Relaxed structures from a DFT study of an O vacancy holding one H in amorphous In-Al oxide (In:Al = 2:1)

They can include metastable forms and reference structures, such as a clean host or a free molecule. Learned potentials proposed many of the starting structures, and made any amorphous part.

A periodic cell (Al20HIn40O89, charge -1), relaxed in r2SCAN:
150
Lattice="12.3794 0 0 0 12.3794 0 0 0 12.3794" pbc="T T T"
In 10.82 8.474 0.042
O 0.998 5.355 0.087
In 5.782 3.963 0.217
O 6.488 6.025 0.186
Al 6.313 0.036 0.319
O 1.187 2.24 0.317
O 4.074 5.349 0.287
O 8.722 7.636 0.293
O 9.786 10.341 0.264
In 7.844 9.537 0.444
O 4.56 12.309 0.365
In 2.478 4.013 0.524
In 11.345 5.259 0.632
O 5.758 8.466 0.634
In 1.951 8.901 1.243
O 7.529 0.198 1.556
In 9.585 1.036 1.581
O 11.414 3.333 1.665
In 7.913 6.225 1.676
O 11.637 0.588 1.762
In 4.033 1.511 1.766
O 5.832 2.615 1.868
O 2.195 0.173 2.081
O 9.73 5.364 2.117
O 3.732 9.981 2.088
O 11.197 7.521 2.157
O 0.335 9.933 2.266
O 8.712 2.8 2.402
O 7.241 10.005 2.396
In 0.664 2.015 2.482
O 2.689 3.019 2.469
In 5.481 8.833 2.767
Al 7.068 3.099 2.986
Al 10.223 3.603 3.005
O 6.885 4.855 2.995
O 1.658 7.922 3.034
Al 7.791 11.526 2.95
Al 3.21 11.389 3.064
O 4.63 0.074 3.198
O 4.406 6.906 3.214
O 7.041 7.38 3.177
In 11.623 11.431 3.182
O 9.489 12.006 3.23
Al 12.295 8.467 3.311
Al 10.566 6.425 3.497
Al 5.73 5.906 3.91
Al 2.754 6.89 3.889
O 11.072 4.8 4
O 1.891 5.378 4.002
O 10.398 2.269 4.259
O 11.202 9.617 4.288
O 0.62 3.164 4.388
O 0.188 0.536 4.479
In 2.914 3.618 4.544
O 12.029 7.024 4.52
O 7.208 12.032 4.53
O 6.878 2.333 4.579
O 4.88 4.506 4.684
Al 0.289 4.991 4.661
Al 7.862 7.558 4.732
O 2.702 10.898 4.693
O 9.401 6.794 4.774
O 5.433 9.434 4.799
In 5.292 0.866 4.952
In 8.877 0.933 5.132
O 8.324 9.184 5.213
O 3.246 1.627 5.288
Al 11.891 2.021 5.336
O 6.5 6.603 5.456
Al 9.975 9.786 5.511
O 2.958 7.371 5.558
In 1.75 0.011 5.831
In 3.736 9.264 5.929
In 6.846 10.484 5.97
O 9.757 11.443 6.007
In 6.199 3.804 6.16
O 0.144 5.21 6.45
O 10.554 1.426 6.591
O 2.759 4.254 6.643
In 11.319 7.055 6.568
O 5.388 11.879 6.575
O 0.598 2.147 6.836
O 8.173 3.86 6.761
O 0.135 11.384 6.89
O 5.3 2.127 7.017
O 10.511 9.024 7.015
O 7.823 0.958 7.144
In 2.113 6.193 7.109
Al 6.003 6.872 7.146
Al 10.909 12.114 7.155
O 0.738 7.773 7.261
In 3.152 2.397 7.433
O 4.84 8.085 7.527
Al 6.154 0.706 7.645
O 2.861 9.955 7.623
O 5.703 5.227 7.708
O 2.45 0.463 7.806
O 7.577 7.196 7.848
In 9.198 2.361 7.948
In 0.768 9.648 7.942
O 7.517 10.157 7.895
In 8.618 5.41 7.968
In 0.036 3.757 8.094
O 10.225 6.753 8.414
In 8.972 8.665 8.402
O 10.343 4.088 8.5
O 10.909 12.341 8.882
In 3.409 11.414 9.043
O 2.954 6.158 9.08
O 5.505 0.133 9.197
In 0.643 0.514 9.189
O 3.805 2.998 9.319
O 0.074 5.412 9.422
In 3.794 8.144 9.37
In 4.6 4.931 9.468
O 1.243 10.9 9.546
O 0.3 2.461 9.708
O 8.271 2.482 9.768
O 1.713 8.422 9.839
In 6.753 10.653 9.768
Al 10.686 5.481 9.907
O 8.673 5.519 10.121
O 4.613 9.989 10.086
O 8.457 11.86 10.229
O 8.023 8.912 10.296
O 2.786 0.445 10.538
O 5.286 6.966 10.488
O 11.491 9.634 10.536
In 4.551 1.538 10.632
H 5.809 4.151 10.586
Al 8.199 1.09 10.787
In 1.004 6.665 10.792
In 10.45 11.412 10.832
In 7.439 7.015 10.897
Al 0.914 9.666 10.887
O 12.201 0.203 11.311
O 10.639 4.075 11.319
O 11.063 6.614 11.346
O 6.595 1.296 11.519
In 8.502 3.809 11.51
In 11.724 2.278 11.593
O 9.613 1.358 11.891
O 6.487 10.835 11.908
O 2.093 10.473 12.076
O 3.381 8.055 12.219
O 0.551 8.336 12.182
In 1.682 0.129 12.348
O 4.032 2.681 12.297
Al 4.814 6.97 12.323
In 4.365 10.076 12.264

A periodic cell (Al20HIn40O89, charge -1), relaxed in HSE06:
150
Lattice="12.3794 0 0 0 12.3794 0 0 0 12.3794" pbc="T T T"
O 0.989 5.326 0.073
In 10.832 8.458 0.057
In 5.779 3.981 0.221
O 6.495 6.028 0.205
O 9.788 10.303 0.246
Al 6.332 0.022 0.305
O 1.169 2.245 0.302
O 4.078 5.349 0.302
O 8.71 7.641 0.296
O 4.588 12.295 0.379
In 2.484 4.01 0.519
In 7.848 9.538 0.475
In 11.34 5.215 0.622
O 5.77 8.476 0.648
In 1.954 8.912 1.264
O 7.547 0.2 1.541
In 9.591 1.064 1.594
O 11.407 3.336 1.694
In 7.92 6.232 1.692
O 11.632 0.604 1.797
In 4.048 1.516 1.751
O 5.835 2.632 1.854
O 2.208 0.188 2.058
O 9.743 5.375 2.101
O 3.736 9.995 2.099
O 11.186 7.548 2.169
O 0.35 9.95 2.294
O 8.712 2.811 2.428
O 7.233 10.026 2.404
In 0.662 2.036 2.462
O 2.687 3.017 2.457
In 5.471 8.845 2.77
Al 7.798 11.544 2.945
Al 7.057 3.113 2.986
Al 10.223 3.611 3.032
O 6.875 4.868 2.993
O 1.639 7.917 3.035
Al 3.212 11.41 3.059
O 4.618 0.107 3.203
O 4.385 6.92 3.219
O 7.014 7.391 3.159
In 11.631 11.442 3.197
O 9.493 12.022 3.228
Al 12.283 8.481 3.317
Al 10.562 6.442 3.495
Al 5.708 5.913 3.899
Al 2.735 6.894 3.894
O 11.063 4.818 4.015
O 1.879 5.379 4.02
O 10.383 2.28 4.297
O 11.189 9.635 4.281
O 0.609 3.162 4.37
O 0.184 0.527 4.507
In 2.904 3.62 4.541
O 12.006 7.047 4.54
O 7.224 12.049 4.526
O 6.834 2.355 4.572
O 4.863 4.514 4.676
Al 0.28 4.985 4.675
O 9.36 6.803 4.718
Al 7.835 7.57 4.713
O 2.71 10.919 4.688
O 5.424 9.444 4.801
In 5.287 0.888 4.948
In 8.905 0.899 5.143
O 8.302 9.194 5.201
O 3.241 1.64 5.3
Al 11.892 2.018 5.341
O 6.47 6.619 5.432
Al 9.96 9.771 5.498
O 2.933 7.388 5.559
In 1.756 0.008 5.835
In 3.737 9.262 5.924
In 6.837 10.499 5.953
O 9.77 11.427 6.013
In 6.185 3.81 6.146
O 0.153 5.223 6.461
O 5.397 11.902 6.547
O 10.551 1.402 6.615
O 2.757 4.245 6.638
In 11.351 7.068 6.596
O 0.579 2.183 6.828
O 8.145 3.875 6.779
O 0.154 11.358 6.885
O 5.303 2.136 7.016
O 10.472 8.992 6.994
O 7.821 0.966 7.127
In 2.129 6.188 7.102
Al 5.987 6.87 7.124
Al 10.931 12.09 7.155
O 0.755 7.775 7.307
In 3.159 2.396 7.428
O 4.824 8.074 7.53
Al 6.155 0.711 7.63
O 2.884 9.999 7.598
O 5.689 5.229 7.686
O 2.432 0.475 7.816
O 7.576 7.182 7.785
In 9.177 2.376 7.922
In 0.824 9.655 7.944
O 7.486 10.162 7.881
In 8.623 5.42 7.964
In 0.016 3.754 8.099
O 10.222 6.744 8.406
In 8.926 8.657 8.357
O 10.332 4.083 8.495
O 10.953 12.269 8.883
O 2.984 6.15 9.049
In 3.424 11.421 9.046
O 5.505 0.125 9.178
In 0.647 0.485 9.199
O 3.824 2.983 9.308
In 4.603 4.918 9.441
O 0.062 5.397 9.437
In 3.821 8.123 9.392
O 1.276 10.88 9.557
O 0.282 2.43 9.687
O 8.306 2.45 9.763
In 6.767 10.649 9.769
Al 10.673 5.475 9.905
O 1.751 8.395 9.875
O 8.662 5.525 10.114
O 4.613 9.988 10.091
O 8.011 8.881 10.247
O 8.486 11.841 10.236
O 5.293 6.971 10.513
O 2.814 0.433 10.553
In 4.565 1.538 10.625
H 5.801 4.17 10.572
O 11.529 9.619 10.569
Al 8.226 1.068 10.792
In 0.962 6.664 10.808
In 10.471 11.373 10.831
In 7.442 7.017 10.924
Al 0.942 9.648 10.906
O 12.205 0.191 11.317
O 10.623 4.056 11.319
O 11.06 6.597 11.361
O 6.607 1.269 11.493
In 8.483 3.798 11.477
In 11.72 2.261 11.559
O 9.624 1.357 11.907
O 6.509 10.819 11.901
O 2.094 10.473 12.095
O 0.563 8.319 12.205
In 1.684 0.129 12.342
O 4.039 2.682 12.287
Al 4.821 6.974 12.343
O 3.4 8.071 12.269
In 4.373 10.071 12.269

A periodic cell (Al20HIn40O89, charge +1), relaxed in r2SCAN:
150
Lattice="12.3794 0 0 0 12.3794 0 0 0 12.3794" pbc="T T T"
Al 4.666 6.968 0.015
In 10.913 8.465 0.01
O 9.861 10.296 0.183
O 4.568 0.027 0.336
O 1.159 2.273 0.305
O 0.924 5.417 0.292
O 8.733 7.589 0.255
In 7.941 9.542 0.34
Al 6.328 0.027 0.364
In 2.411 4.077 0.546
In 11.267 5.367 0.704
O 4.095 5.462 0.717
In 5.585 4.047 0.8
O 6.107 7.606 0.845
In 1.952 8.97 1.263
O 7.611 0.08 1.515
In 9.583 1.064 1.586
O 11.308 3.352 1.609
O 11.63 0.572 1.676
In 7.765 6.334 1.699
In 3.903 1.487 1.803
O 2.181 0.113 2.033
O 5.826 2.35 1.968
O 11.157 7.451 2.101
O 3.8 9.989 2.079
O 9.563 5.399 2.167
O 0.246 9.887 2.181
O 8.618 2.836 2.323
O 7.254 9.898 2.286
In 0.561 2.064 2.462
O 2.615 3.039 2.493
O 6.571 4.771 2.77
In 5.564 8.716 2.793
Al 7.823 11.409 2.931
Al 7.026 3.022 3.031
Al 10.126 3.629 2.951
O 1.632 7.917 2.996
Al 3.217 11.375 3.076
In 11.611 11.415 3.143
O 4.588 0.092 3.226
O 9.507 11.947 3.179
O 4.386 6.91 3.263
Al 12.257 8.425 3.263
O 7.082 7.246 3.446
Al 10.476 6.416 3.51
O 11.013 4.786 3.946
Al 5.637 5.843 3.944
Al 2.738 6.947 3.908
O 10.33 2.243 4.139
O 1.904 5.43 4.199
O 11.191 9.577 4.259
O 0.149 0.57 4.388
O 0.558 3.204 4.37
O 12.01 6.986 4.442
O 7.198 11.981 4.483
O 6.921 2.339 4.643
In 2.81 3.581 4.625
Al 0.212 5.046 4.623
O 5.424 9.531 4.724
O 2.632 10.972 4.705
O 4.798 4.414 4.75
In 5.314 0.869 4.959
O 9.467 6.766 4.953
In 8.811 0.923 5.1
Al 7.858 7.432 5.102
O 8.301 9.176 5.184
Al 11.795 2.03 5.264
O 3.272 1.651 5.354
O 6.358 6.338 5.524
O 2.969 7.527 5.537
Al 9.946 9.789 5.468
In 1.697 0.179 5.818
In 3.729 9.425 5.843
O 9.751 11.457 5.921
In 6.837 10.446 6.01
In 6.2 3.907 6.247
O 0.035 5.248 6.407
O 10.465 1.454 6.502
In 11.217 7.102 6.497
O 5.411 11.902 6.602
O 8.198 3.906 6.712
O 0.484 2.056 6.768
O 2.515 4.169 6.823
In 1.982 6.25 6.9
O 0.124 11.512 6.941
O 5.364 2.163 7.041
O 10.509 9.102 7.01
Al 10.834 12.155 7.098
O 7.848 0.96 7.166
Al 6.019 6.925 7.172
O 7.791 7.329 7.198
O 0.651 7.848 7.152
O 5.178 8.414 7.439
In 3.314 2.433 7.552
O 2.864 9.963 7.633
Al 6.192 0.721 7.68
O 2.454 0.564 7.831
In 9.193 2.418 7.9
In 8.609 5.471 7.912
In 0.68 9.691 7.894
O 7.622 10.29 7.94
In 0.115 3.777 8.006
O 5.982 5.351 8.013
O 3.347 6.482 8.411
O 10.206 6.806 8.421
In 8.955 8.691 8.376
O 10.37 4.106 8.491
O 10.781 0.004 8.832
In 3.707 8.415 8.983
In 3.384 11.527 9.043
In 0.542 0.534 9.053
O 5.535 0.171 9.247
O 4.14 3.099 9.406
O 0.145 5.458 9.354
In 4.395 5.126 9.507
O 1.236 10.929 9.512
O 0.353 2.489 9.644
O 8.154 2.46 9.711
Al 10.764 5.57 9.823
O 1.759 8.371 9.819
In 6.706 10.632 9.772
O 8.682 5.533 10.039
O 4.57 10.04 10.049
O 7.857 8.786 10.24
O 8.418 11.817 10.444
O 11.535 9.6 10.457
O 2.817 0.494 10.601
In 10.473 11.353 10.731
Al 8.157 1.098 10.806
In 4.591 1.562 10.768
H 2.777 5.467 10.764
In 1.103 6.572 10.846
O 5.356 6.597 10.752
Al 0.949 9.625 10.825
In 7.44 6.878 11.039
O 12.09 0.282 11.229
In 8.675 3.777 11.266
O 10.702 4.177 11.292
O 11.099 6.642 11.318
In 11.748 2.375 11.531
O 6.61 1.352 11.611
O 9.458 1.702 11.918
O 6.368 10.729 11.99
O 0.643 8.314 12.148
O 2.024 10.525 12.052
In 4.204 10.313 12.199
In 1.532 0.164 12.322
O 7.292 4.911 12.346
O 3.557 8.287 12.334
O 4.04 2.83 12.37

A periodic cell (Al20HIn40O89, charge +1), relaxed in HSE06:
150
Lattice="12.3794 0 0 0 12.3794 0 0 0 12.3794" pbc="T T T"
Al 4.67 6.958 0.021
In 10.931 8.455 0.009
O 8.702 7.586 0.244
O 9.857 10.259 0.173
O 4.588 0 0.349
Al 6.339 0.002 0.34
O 1.147 2.273 0.298
O 0.917 5.383 0.274
In 7.944 9.534 0.367
In 2.418 4.069 0.549
In 11.272 5.345 0.709
O 4.096 5.45 0.721
In 5.591 4.052 0.796
O 6.099 7.59 0.865
In 1.958 8.976 1.27
O 7.619 0.08 1.494
In 9.58 1.087 1.596
O 11.618 0.596 1.716
O 11.309 3.371 1.651
In 7.77 6.324 1.694
In 3.919 1.483 1.791
O 2.199 0.116 2.01
O 5.827 2.37 1.966
O 11.158 7.465 2.107
O 3.802 9.989 2.084
O 9.578 5.412 2.174
O 0.265 9.904 2.205
O 7.24 9.914 2.287
O 8.624 2.838 2.365
In 0.556 2.087 2.453
O 2.614 3.024 2.483
O 6.576 4.78 2.762
In 5.561 8.713 2.796
Al 7.825 11.425 2.919
Al 7.019 3.032 3.041
Al 10.129 3.636 2.989
O 1.63 7.916 2.989
Al 3.223 11.382 3.068
O 4.579 0.111 3.233
In 11.612 11.424 3.154
O 9.507 11.956 3.168
O 4.382 6.917 3.276
Al 12.257 8.434 3.261
O 7.089 7.253 3.428
Al 10.483 6.428 3.516
Al 5.638 5.846 3.935
Al 2.727 6.942 3.903
O 10.997 4.799 3.989
O 10.318 2.25 4.185
O 1.895 5.424 4.179
O 11.18 9.585 4.251
O 0.147 0.565 4.413
O 0.552 3.204 4.359
O 12.014 6.995 4.448
O 7.211 11.993 4.472
O 6.893 2.349 4.647
In 2.815 3.59 4.616
Al 0.212 5.043 4.634
O 4.806 4.419 4.735
O 5.414 9.525 4.728
O 2.643 10.984 4.702
In 5.306 0.891 4.952
O 9.472 6.794 4.951
In 8.825 0.906 5.107
Al 7.857 7.437 5.077
O 8.284 9.181 5.186
Al 11.8 2.03 5.276
O 3.266 1.664 5.357
O 6.37 6.348 5.504
O 2.946 7.526 5.532
Al 9.935 9.781 5.458
In 1.708 0.185 5.813
In 3.715 9.413 5.826
O 9.764 11.452 5.917
In 6.825 10.465 5.982
In 6.175 3.909 6.248
O 0.058 5.262 6.421
O 10.467 1.438 6.534
In 11.237 7.124 6.498
O 5.416 11.925 6.57
O 8.163 3.92 6.738
O 0.479 2.098 6.77
O 2.576 4.19 6.784
In 1.989 6.251 6.904
O 0.147 11.507 6.94
O 10.477 9.089 6.999
O 5.351 2.175 7.055
Al 10.85 12.137 7.097
O 7.838 0.968 7.15
Al 6.018 6.913 7.151
O 7.783 7.305 7.204
O 0.66 7.866 7.161
O 5.14 8.367 7.434
In 3.302 2.446 7.547
O 2.887 9.976 7.626
Al 6.183 0.725 7.664
O 2.449 0.577 7.836
In 9.166 2.425 7.88
In 8.647 5.479 7.898
In 0.725 9.703 7.896
O 7.576 10.283 7.92
In 0.071 3.78 8.017
O 5.914 5.346 7.975
In 8.917 8.692 8.338
O 10.216 6.804 8.411
O 10.356 4.097 8.485
O 3.271 6.484 8.476
O 10.815 12.318 8.833
In 0.537 0.514 9.047
In 3.696 8.422 8.976
In 3.392 11.539 9.043
O 5.527 0.166 9.226
O 4.118 3.113 9.41
O 0.129 5.446 9.379
In 4.389 5.135 9.492
O 1.254 10.931 9.516
O 0.335 2.463 9.624
O 8.183 2.443 9.714
Al 10.757 5.582 9.837
O 1.762 8.379 9.829
In 6.714 10.629 9.768
O 8.681 5.53 10.028
O 4.568 10.042 10.042
O 7.848 8.763 10.192
O 8.437 11.811 10.441
O 11.559 9.607 10.5
O 2.849 0.485 10.617
In 10.486 11.339 10.743
Al 8.171 1.088 10.813
In 4.597 1.576 10.754
H 2.779 5.492 10.803
In 1.117 6.565 10.846
O 5.374 6.559 10.77
Al 0.963 9.621 10.839
In 7.446 6.878 11.027
O 12.091 0.281 11.244
In 8.681 3.774 11.247
O 10.7 4.16 11.302
O 11.081 6.63 11.344
In 11.762 2.372 11.503
O 6.604 1.323 11.584
O 9.449 1.706 11.934
O 6.384 10.702 11.975
O 2.028 10.525 12.06
O 0.66 8.297 12.158
In 4.206 10.309 12.193
In 1.544 0.167 12.314
O 7.307 4.883 12.345
O 3.576 8.292 12.347
O 4.049 2.825 12.369

A periodic cell (Al20HIn40O89, charge +1), relaxed in r2SCAN:
150
Lattice="12.3794 0 0 0 12.3794 0 0 0 12.3794" pbc="T T T"
O 1.04 5.433 0.035
O 4.018 2.776 0.07
O 8.668 7.544 0.181
O 9.829 10.293 0.199
O 1.147 2.263 0.328
In 7.903 9.505 0.28
O 4.58 0.004 0.449
Al 6.349 0.001 0.538
In 2.381 4.022 0.582
O 4.031 5.427 0.566
In 11.389 5.426 0.694
In 5.545 4.028 0.837
O 6.016 7.537 0.906
In 1.968 8.928 1.223
In 7.717 6.315 1.64
O 11.628 0.642 1.676
In 9.535 0.987 1.693
O 11.443 3.521 1.712
O 7.662 12.315 1.67
In 3.89 1.463 1.875
O 5.841 2.308 1.994
O 2.145 0.074 2.078
O 9.58 5.439 2.132
O 11.252 7.434 2.052
O 0.249 9.865 2.091
O 3.76 9.955 2.07
O 7.128 9.821 2.202
O 8.646 2.868 2.294
In 0.549 2.094 2.509
O 2.576 3.009 2.519
O 6.588 4.767 2.768
In 5.444 8.667 2.771
Al 7.05 3.015 3.018
Al 10.143 3.668 2.964
O 1.693 7.945 3.011
Al 7.976 11.104 3.107
Al 3.183 11.325 3.108
In 11.746 11.447 3.092
O 9.621 11.872 3.236
O 4.54 0.053 3.28
Al 12.333 8.443 3.257
Al 10.502 6.436 3.445
O 4.356 6.853 3.409
O 6.972 7.206 3.5
Al 5.652 5.784 4.035
Al 2.682 6.893 3.977
O 10.343 2.218 4.096
O 10.896 4.821 4.085
O 1.842 5.375 4.088
O 11.462 9.659 4.325
O 0.185 0.591 4.416
O 0.514 3.229 4.422
O 12.047 6.979 4.412
O 8.537 9.679 4.401
O 7.208 11.977 4.509
O 6.981 2.315 4.636
O 4.793 4.227 4.583
In 2.785 3.59 4.652
Al 0.174 5.06 4.651
Al 8.048 7.973 4.652
O 5.343 9.529 4.723
O 2.584 10.917 4.734
O 9.497 7.06 4.752
In 5.319 0.831 4.972
In 8.814 0.93 5.123
Al 11.788 2.039 5.278
Al 10.062 9.957 5.314
O 3.264 1.657 5.392
O 2.778 7.453 5.632
In 1.724 0.172 5.845
O 6.263 5.934 5.759
In 3.665 9.323 5.88
In 6.832 10.436 5.976
O 9.796 11.533 5.977
In 6.216 3.799 6.121
O 7.413 8.294 6.254
O 0.047 5.279 6.44
In 11.179 7.181 6.425
O 10.464 1.531 6.511
O 5.394 11.892 6.623
O 0.502 2.063 6.797
O 10.242 9.055 6.82
O 8.126 3.785 6.891
O 2.64 4.26 6.86
Al 6.242 7.199 6.986
O 0.125 11.546 7.021
O 5.357 2.156 7.083
In 1.908 6.261 7.149
Al 10.861 12.243 7.139
O 7.844 0.925 7.206
O 0.549 7.872 7.282
O 4.83 8.062 7.454
In 3.309 2.454 7.596
Al 6.185 0.698 7.7
O 2.893 9.954 7.682
O 2.474 0.575 7.864
In 0.759 9.732 7.949
In 0.059 3.755 8.012
H 5.715 4.857 8.027
In 8.65 5.345 8
O 7.509 10.336 7.955
In 9.194 2.294 8.05
In 8.703 8.609 8.203
O 10.098 6.802 8.274
O 7.248 6.862 8.423
O 10.376 4.026 8.566
O 10.741 0.176 8.861
In 0.566 0.576 9.073
O 2.913 6.308 9.081
In 3.415 11.527 9.059
In 3.702 8.321 9.165
O 5.539 0.195 9.287
In 4.551 5.077 9.324
O 0.083 5.471 9.313
O 4.02 3.098 9.53
O 1.251 11.01 9.55
O 0.393 2.52 9.683
O 8.139 2.497 9.845
O 1.695 8.505 9.79
In 6.722 10.703 9.83
Al 10.733 5.491 9.892
O 4.585 10.024 10.06
O 8.835 5.46 10.158
O 7.892 8.914 10.301
O 11.537 9.67 10.476
O 8.431 11.88 10.459
O 2.879 0.459 10.665
O 5.324 6.589 10.679
In 0.987 6.709 10.701
In 10.447 11.388 10.744
In 4.625 1.548 10.842
In 7.453 6.906 10.765
Al 8.147 1.126 10.924
Al 0.928 9.726 10.857
O 12.106 0.271 11.247
O 11.126 6.67 11.289
In 8.714 3.773 11.45
O 10.762 4.161 11.378
In 11.752 2.341 11.556
O 6.615 1.319 11.751
O 9.475 1.701 12.02
O 6.356 10.768 12.007
O 0.63 8.342 12.119
O 2.039 10.538 12.077
O 3.558 8.279 12.235
In 4.215 10.34 12.206
O 7.213 4.892 12.331
Al 4.662 6.945 12.334
In 1.555 0.173 12.355
In 10.891 8.496 12.37

A periodic cell (Al20HIn40O89, charge +1), relaxed in HSE06:
150
Lattice="12.3794 0 0 0 12.3794 0 0 0 12.3794" pbc="T T T"
O 1.042 5.403 0.029
O 4.023 2.76 0.071
O 8.616 7.534 0.155
O 9.835 10.243 0.176
O 1.131 2.254 0.323
In 7.912 9.498 0.289
O 4.596 12.348 0.458
Al 6.356 12.343 0.507
In 2.381 3.999 0.58
O 4.022 5.409 0.567
In 11.411 5.408 0.738
In 5.535 4.031 0.852
O 5.999 7.507 0.95
In 1.98 8.934 1.225
In 7.712 6.304 1.639
O 7.657 12.311 1.647
O 11.607 0.674 1.709
In 9.518 0.995 1.702
O 11.451 3.547 1.776
In 3.901 1.452 1.861
O 2.162 0.071 2.049
O 5.832 2.33 2.007
O 11.258 7.428 2.046
O 0.276 9.879 2.103
O 3.763 9.952 2.078
O 9.578 5.45 2.151
O 7.129 9.823 2.198
O 8.651 2.862 2.342
In 0.544 2.106 2.516
O 2.568 2.992 2.513
O 6.582 4.774 2.779
In 5.446 8.661 2.773
Al 7.042 3.029 3.033
Al 10.141 3.674 3.012
O 1.685 7.927 2.989
Al 7.968 11.117 3.096
Al 3.188 11.33 3.099
In 11.743 11.456 3.084
Al 12.332 8.447 3.24
O 9.62 11.853 3.195
O 4.525 0.074 3.29
O 4.349 6.86 3.427
Al 10.501 6.447 3.451
O 6.973 7.209 3.504
Al 5.645 5.789 4.042
Al 2.671 6.894 3.975
O 10.874 4.84 4.129
O 1.836 5.375 4.114
O 10.323 2.227 4.155
O 11.442 9.664 4.29
O 0.187 0.599 4.418
O 0.501 3.236 4.426
O 12.049 6.987 4.411
O 8.504 9.703 4.418
O 7.219 12.004 4.495
O 6.961 2.333 4.65
O 4.783 4.236 4.592
In 2.781 3.594 4.654
Al 0.164 5.062 4.675
O 9.509 7.12 4.732
Al 8.039 7.986 4.651
O 5.34 9.533 4.72
O 2.592 10.934 4.73
In 5.318 0.856 4.962
In 8.81 0.942 5.142
Al 11.789 2.04 5.296
Al 10.054 9.983 5.285
O 3.263 1.672 5.401
O 2.757 7.478 5.621
In 1.733 0.188 5.836
O 6.255 5.936 5.759
In 3.659 9.33 5.862
In 6.819 10.449 5.949
O 9.83 11.574 5.926
In 6.205 3.815 6.127
O 7.41 8.288 6.258
In 11.187 7.242 6.4
O 0.055 5.295 6.461
O 10.466 1.539 6.563
O 5.403 11.918 6.59
O 0.499 2.08 6.801
O 10.261 9.126 6.803
O 8.1 3.826 6.926
O 2.634 4.254 6.86
Al 6.236 7.194 6.989
O 0.151 11.551 7.002
O 5.358 2.174 7.093
In 1.916 6.263 7.124
Al 10.877 12.235 7.132
O 7.841 0.945 7.198
O 0.555 7.881 7.293
O 4.828 8.072 7.434
In 3.318 2.463 7.597
Al 6.182 0.704 7.685
O 2.898 9.964 7.669
O 2.475 0.589 7.87
In 0.769 9.744 7.933
O 7.491 10.353 7.922
In 9.16 2.335 8.03
In 0.043 3.758 8.013
H 5.684 4.89 8.006
In 8.678 5.378 8.009
In 8.694 8.632 8.146
O 10.041 6.875 8.158
O 7.227 6.848 8.428
O 10.374 4.032 8.593
O 10.787 0.076 8.861
O 2.932 6.321 9.043
In 0.559 0.554 9.056
In 3.68 8.344 9.118
In 3.417 11.534 9.058
O 5.538 0.187 9.266
In 4.555 5.092 9.327
O 0.064 5.442 9.364
O 4.036 3.111 9.529
O 1.261 10.998 9.541
O 0.349 2.486 9.667
O 1.702 8.484 9.801
In 6.734 10.697 9.81
O 8.168 2.475 9.853
Al 10.75 5.382 9.995
O 4.579 10.022 10.043
O 8.86 5.462 10.17
O 7.907 8.918 10.244
O 11.558 9.645 10.49
O 8.452 11.863 10.461
O 2.907 0.449 10.674
O 5.359 6.54 10.716
In 0.972 6.705 10.715
In 7.467 6.928 10.724
In 10.462 11.349 10.734
In 4.635 1.556 10.826
Al 8.16 1.104 10.927
Al 0.943 9.712 10.856
O 12.108 0.242 11.265
O 11.126 6.626 11.343
O 10.75 4.113 11.429
In 11.752 2.3 11.543
In 8.697 3.754 11.451
O 6.61 1.285 11.723
O 9.461 1.695 12.037
O 6.366 10.733 11.984
O 0.644 8.33 12.127
O 2.05 10.53 12.069
In 4.219 10.324 12.191
In 1.573 0.167 12.342
Al 4.67 6.928 12.349
O 3.581 8.276 12.255
O 7.225 4.837 12.367
In 10.908 8.474 12.359
